Ti6C3O4 (R-3m, #166) was studied in r2SCAN+rVV10, where its charge-current spin polarization Pj (majority spin positive) equals 0.0 %, its rms electron velocity at the Fermi level equals 3.70 10⁵ m/s, its smallest principal plasma frequency equals 0.46 eV, its resistivity × mean free path (ρλ) equals 13.9 10⁻¹⁶ Ω m², its best-axis ρλ product equals 9.3 10⁻¹⁶ Ω m² and its resistivity × electron MFP, worst axis equals 673.0 10⁻¹⁶ Ω m². AuCu3-type LaPd3 was studied in r2SCAN, where its charge-current spin polarization Pj (majority spin positive) equals 0.0 %. Within r2SCAN+rVV10, ThC2 (C2) is found to have a charge-current spin polarization Pj (majority spin positive) of 0.0 %, an rms electron velocity at the Fermi level of 6.21 10⁵ m/s, a smallest principal plasma frequency of 1.84 eV, a resistivity × mean free path (ρλ) of 14.8 10⁻¹⁶ Ω m², a best-axis ρλ product of 10.1 10⁻¹⁶ Ω m² and a resistivity × electron MFP, worst axis of 77.5 10⁻¹⁶ Ω m². Within r2SCAN, Ti2Re (P-3m1) is found to have a charge-current spin polarization Pj (majority spin positive) of 0.0 %, a smallest principal plasma frequency of 3.59 eV, a ħω_p (largest principal component) of 5.69 eV, an average resistivity–mean free path product of 10.3 10⁻¹⁶ Ω m², a best-axis ρλ product of 6.0 10⁻¹⁶ Ω m² and a resistivity × electron MFP, worst axis of 16.0 10⁻¹⁶ Ω m². BaLaPd2P2 (barium lanthanum palladium phosphide) (P2_1, #4) was studied in r2SCAN, where its charge-current spin polarization Pj (majority spin positive) equals 0.0 %, its smallest principal plasma frequency equals 1.87 eV, its ħω_p (largest principal component) equals 2.38 eV, its resistivity × mean free path (ρλ) equals 30.8 10⁻¹⁶ Ω m², its best-axis ρλ product equals 25.3 10⁻¹⁶ Ω m² and its resistivity × electron MFP, worst axis equals 40.5 10⁻¹⁶ Ω m². Within r2SCAN+rVV10, Nb5B8Cl2 (P-3m1, #164) is found to have a charge-current spin polarization Pj (majority spin positive) of 0.0 %, an rms electron velocity at the Fermi level of 5.80 10⁵ m/s, a smallest principal plasma frequency of 1.53 eV, a resistivity × mean free path (ρλ) of 11.9 10⁻¹⁶ Ω m², a best-axis ρλ product of 8.3 10⁻¹⁶ Ω m² and a resistivity × electron MFP, worst axis of 82.7 10⁻¹⁶ Ω m². Within r2SCAN, Zr3AlN (zirconium aluminum nitride) (Cmcm, #63) is found to have a charge-current spin polarization Pj (majority spin positive) of 0.0 %, a smallest principal plasma frequency of 1.79 eV, a ħω_p (largest principal component) of 5.33 eV, a resistivity × mean free path (ρλ) of 16.0 10⁻¹⁶ Ω m², a best-axis ρλ product of 8.4 10⁻¹⁶ Ω m² and a resistivity × electron MFP, worst axis of 57.2 10⁻¹⁶ Ω m². 1T-tantalum carbosulfide was studied in r2SCAN+rVV10, where its charge-current spin polarization Pj (majority spin positive) equals 0.0 %, its rms electron velocity at the Fermi level equals 6.45 10⁵ m/s, its smallest principal plasma frequency equals 1.03 eV, its resistivity × mean free path (ρλ) equals 19.7 10⁻¹⁶ Ω m², its best-axis ρλ product equals 13.5 10⁻¹⁶ Ω m² and its resistivity × electron MFP, worst axis equals 237.8 10⁻¹⁶ Ω m². Nb3AsSe3 (P6_3/m, #176) was studied in r2SCAN+rVV10, where its charge-current spin polarization Pj (majority spin positive) equals 0.0 %, its rms electron velocity at the Fermi level equals 2.25 10⁵ m/s, its smallest principal plasma frequency equals 1.40 eV, its resistivity × mean free path (ρλ) equals 36.1 10⁻¹⁶ Ω m², its best-axis ρλ product equals 20.7 10⁻¹⁶ Ω m² and its resistivity × electron MFP, worst axis equals 57.4 10⁻¹⁶ Ω m². LiSc3O4 (lithium scandium oxide) (Pm-3m, #221) was studied in r2SCAN, where its charge-current spin polarization Pj (majority spin positive) equals 0.0 %, its smallest principal plasma frequency equals 5.62 eV, its ħω_p (largest principal component) equals 5.62 eV, its resistivity × mean free path (ρλ) equals 12.2 10⁻¹⁶ Ω m², its best-axis ρλ product equals 12.2 10⁻¹⁶ Ω m² and its resistivity × electron MFP, worst axis equals 12.2 10⁻¹⁶ Ω m². Within r2SCAN+rVV10, RbCd6 (P-31m) is found to have a charge-current spin polarization Pj (majority spin positive) of 0.0 %, an rms electron velocity at the Fermi level of 11.67 10⁵ m/s, a smallest principal plasma frequency of 1.11 eV, a resistivity × mean free path (ρλ) of 21.5 10⁻¹⁶ Ω m², a best-axis ρλ product of 14.7 10⁻¹⁶ Ω m² and a resistivity × electron MFP, worst axis of 336.0 10⁻¹⁶ Ω m². CoNiP (cobalt nickel phosphide) (P4/nmm, #129) was studied in r2SCAN, where its charge-current spin polarization Pj (majority spin positive) equals 0.0 %.